Calculated properties

A Ga atom (neighbours O at 1.81, 1.84, 1.87 and 1.90 Å; nearest metal Zn at 2.80 Å) in a-InGaZnO<sub>4</sub> (low density, 5.24 g/cc) (defect-free, melt-quenched sample 1) was studied in DFT (r2SCAN) (remark: not checked against measurements; a learned potential made the glass), where its Ga 1s binding energy shift without final-state effects, relative to the Ga average in the defect-free film equals 0.48 eV.